{"compound": "M-phase (P21/c) Hf0.5Zr0.5O2 (111) film with 6 layers of metal ions and vacuum on both sides", "system": "Hf and Zr in alternate planes, bare, doped with 2 Y for Hf and 1 O vacancy per 49 Å² cell, dopants in the second cation layer", "method": "r2SCAN on r2SCAN+rVV10 geometries", "remark": "the same calculation in r2SCAN+rVV10 missed its lab check", "E_seg(Y) relative to the slab's central layers (negative means segregation is preferred) [eV per Y]": -0.597}
{"compound": "M-phase (P21/c) ZrO2 (111) film with 6 layers of metal ions and vacuum on both sides", "system": "bare, doped with 2 Y for Zr and 1 O vacancy per 49 Å² cell, dopants in the outermost cation layer", "method": "r2SCAN+rVV10", "remark": "this method missed its lab check", "E_seg(Y) relative to the slab's central layers (negative means segregation is preferred) [eV per Y]": -0.890}